{"formula": "CsInS2", "sg": "I-4m2, #119", "xc": "r2SCAN", "lowest Γ-point phonon frequency excluding acoustic modes (imaginary reported as negative) [1/cm]": 59.24, "lattice thermal conductivity (κ_xx + κ_yy + κ_zz)/3 at room temperature [W/(m·K)]": 2.741, "phonon thermal conductivity perpendicular to the c-axis at room temperature [W/(m·K)]": 3.296, "lattice thermal conductivity κ_L along c at room temperature [W/(m·K)]": 1.630, "average lattice thermal conductivity of the isotopically pure crystal at room temperature [W/(m·K)]": 2.748}
{"formula": "CaRuRhP2", "sg": "I-4m2, #119", "xc": "PBEsol", "lowest Γ-point phonon frequency excluding acoustic modes (imaginary reported as negative) [1/cm]": 117.6, "basal-plane resistivity due to electron-phonon scattering at room temperature [micro-ohm cm]": 33.45, "phonon contribution to the c-axis resistivity at room temperature [micro-ohm cm]": 20.49, "λ_e-ph": 0.459, "conduction-electron mean free path at room temperature [nm]": 7.146}
{"formula": "BaMgAsBr", "sg": "P4/nmm, #129", "case": "biaxially strained by +2% in the (110) plane", "xc": "vdW-DF3-opt1", "lowest Γ-point phonon frequency excluding acoustic modes (imaginary reported as negative) [1/cm]": 40.25}
{"formula": "NaLi2S9", "sg": "Imm2, #44", "xc": "PBEsol", "lowest Γ-point phonon frequency excluding acoustic modes (imaginary reported as negative) [1/cm]": 54.11}
{"formula": "LiNbO3-type LiTaO3", "case": "biaxially strained by +1.5% in the (0001) plane", "xc": "PBEsol", "lowest Γ-point phonon frequency excluding acoustic modes (imaginary reported as negative) [1/cm]": 134.9, "lattice thermal conductivity (κ_xx + κ_yy + κ_zz)/3 at room temperature [W/(m·K)]": 4.535, "phonon thermal conductivity perpendicular to the c-axis at room temperature [W/(m·K)]": 4.057, "lattice thermal conductivity κ_L along c at room temperature [W/(m·K)]": 5.490, "average lattice thermal conductivity of the isotopically pure crystal at room temperature [W/(m·K)]": 4.541, "experimental value": "unstrained LiTaO3 (R3c): thermal conductivity = 4.2 W/(m K) (single crystal)"}
{"formula": "Si2N2O", "sg": "Cmc21, #36", "xc": "r2SCAN", "lowest Γ-point phonon frequency excluding acoustic modes (imaginary reported as negative) [1/cm]": 184.9, "lattice thermal conductivity (κ_xx + κ_yy + κ_zz)/3 at room temperature [W/(m·K)]": 92.29, "average lattice thermal conductivity of the isotopically pure crystal at room temperature [W/(m·K)]": 93.88}
{"formula": "Pb3ZnSTe3", "sg": "R3m, #160", "xc": "PBEsol", "lowest Γ-point phonon frequency excluding acoustic modes (imaginary reported as negative) [1/cm]": 33.72}
{"formula": "Cd3ZnTe4", "sg": "Amm2, #38", "case": "uniaxial strain ∥ [100]: +3%", "xc": "bond-order (force field)", "lowest Γ-point phonon frequency excluding acoustic modes (imaginary reported as negative) [1/cm]": 49.29}
{"formula": "PtCl2Br2", "sg": "P2/m, #10", "xc": "LDA", "lowest Γ-point phonon frequency excluding acoustic modes (imaginary reported as negative) [1/cm]": 84.62}
{"formula": "Mo2Si3C5", "sg": "R3m, #160", "xc": "PBEsol", "lowest Γ-point phonon frequency excluding acoustic modes (imaginary reported as negative) [1/cm]": 71.24}
{"formula": "RbSrMgIn", "sg": "F-43m, #216", "xc": "PBEsol", "lowest Γ-point phonon frequency excluding acoustic modes (imaginary reported as negative) [1/cm]": 46.60}
{"formula": "NaBiSe2", "sg": "R-3m", "xc": "r2SCAN", "lowest Γ-point phonon frequency excluding acoustic modes (imaginary reported as negative) [1/cm]": 65.77}
{"formula": "CsTaOBrF3", "sg": "P1", "xc": "r2SCAN+D3(BJ)", "lowest Γ-point phonon frequency excluding acoustic modes (imaginary reported as negative) [1/cm]": 61.39, "average electronic part of the relative permittivity": 2.643, "static refractive index n(0) averaged over directions": 1.626}
{"formula": "RbAgHfF6", "sg": "P312", "xc": "PET-MAD-S 1.6 (machine-learned potential)", "lowest Γ-point phonon frequency excluding acoustic modes (imaginary reported as negative) [1/cm]": 26.90}
{"formula": "CuAl2-type Ta2Ni", "sg": "I4/mcm", "case": "-3% biaxial strain in the (001) plane", "xc": "EAM (force field)", "lowest Γ-point phonon frequency excluding acoustic modes (imaginary reported as negative) [1/cm]": 61.81}
{"formula": "tetragonal rutile SnO2", "case": "+2.4% shear deformation between [001] and [110]", "xc": "HSE06", "lowest Γ-point phonon frequency excluding acoustic modes (imaginary reported as negative) [1/cm]": 129.4}
{"formula": "AgAlGe", "sg": "F-43m", "xc": "PET-OMAD-S (machine-learned potential)", "lowest Γ-point phonon frequency excluding acoustic modes (imaginary reported as negative) [1/cm]": 115.6}
{"formula": "Mg4Mn4Si3Ge", "sg": "I4mm", "case": "+1.5% uniaxial strain along [110], other dimensions held", "xc": "PBEsol", "remark": "not the ground state", "lowest Γ-point phonon frequency excluding acoustic modes (imaginary reported as negative) [1/cm]": 109.2}
{"formula": "MgCd4S5", "sg": "I-4m2, #119", "xc": "r2SCAN", "lowest Γ-point phonon frequency excluding acoustic modes (imaginary reported as negative) [1/cm]": 43.18, "average electronic part of the relative permittivity": 5.073, "static refractive index n(0) averaged over directions": 2.252}
{"formula": "SnCdTe2", "sg": "P3m1", "case": "+3% biaxial strain in the (0001) plane", "xc": "rVV10", "lowest Γ-point phonon frequency excluding acoustic modes (imaginary reported as negative) [1/cm]": 12.85}
{"formula": "LaVO4", "sg": "I41/a, #88", "xc": "CAM-B3LYP", "lowest Γ-point phonon frequency excluding acoustic modes (imaginary reported as negative) [1/cm]": 109.9}
{"formula": "baddeleyite-type TiO2", "case": "+1.5% shear deformation between [100] and [010]", "xc": "PBEsol", "lowest Γ-point phonon frequency excluding acoustic modes (imaginary reported as negative) [1/cm]": 136.5, "average electronic part of the relative permittivity": 7.638, "static refractive index n(0) averaged over directions": 2.764, "experimental value": "unstrained TiO2 (anatase, I41/amd): refractive index = 2.54 (at 589 nm, mean of principal indices); unstrained TiO2 (rutile, P42/mnm): electronic permittivity = 7.33 (low temperature)"}
{"formula": "In2Ga2NSb3", "sg": "P3m1, #156", "case": "+3.6% shear deformation between [11-20] and [0001]", "xc": "PET-MAD-S 1.6 (machine-learned potential)", "lowest Γ-point phonon frequency excluding acoustic modes (imaginary reported as negative) [1/cm]": 32.44}
{"formula": "Ta2Nb7", "sg": "C2/m, #12", "case": "+2% biaxial strain parallel to (100), zero out-of-plane strain", "xc": "PET-MAD-S 1.6 (machine-learned potential)", "lowest Γ-point phonon frequency excluding acoustic modes (imaginary reported as negative) [1/cm]": 72.49}
{"formula": "Sn4SSe2Te", "sg": "R3m, #160", "xc": "PET-OMAD-S (machine-learned potential)", "lowest Γ-point phonon frequency excluding acoustic modes (imaginary reported as negative) [1/cm]": 25.47}
{"formula": "CoNiGa2", "sg": "P4/mmm, #123", "xc": "HSE06", "lowest Γ-point phonon frequency excluding acoustic modes (imaginary reported as negative) [1/cm]": 123.9}
{"formula": "Ga2PSb", "sg": "R3m, #160", "case": "biaxially strained by +2.4% in the (0001) plane", "xc": "r2SCAN", "lowest Γ-point phonon frequency excluding acoustic modes (imaginary reported as negative) [1/cm]": 42.63}
{"formula": "CsKTe", "sg": "R-3m, #166", "xc": "r2SCAN", "lowest Γ-point phonon frequency excluding acoustic modes (imaginary reported as negative) [1/cm]": 29.95, "average electronic part of the relative permittivity": 3.299, "static refractive index n(0) averaged over directions": 1.816, "n_e − n_o": -0.012}
{"formula": "YTiN2", "sg": "R-3m, #166", "xc": "r2SCAN", "lowest Γ-point phonon frequency excluding acoustic modes (imaginary reported as negative) [1/cm]": 168.8}
{"formula": "CuAgHgSnSe2Te2", "sg": "C2", "case": "+1.6% biaxial strain in the (010) plane", "xc": "PET-OMat-S (machine-learned potential)", "lowest Γ-point phonon frequency excluding acoustic modes (imaginary reported as negative) [1/cm]": 26.23}
{"formula": "Zr2InAl", "sg": "P4/mmm, #123", "case": "biaxially strained by -0.5% in the (100) plane", "xc": "HSE06", "lowest Γ-point phonon frequency excluding acoustic modes (imaginary reported as negative) [1/cm]": 102.7}
{"formula": "Sn2S", "sg": "P63/mmc, #194", "xc": "HSE12", "lowest Γ-point phonon frequency excluding acoustic modes (imaginary reported as negative) [1/cm]": -39.94}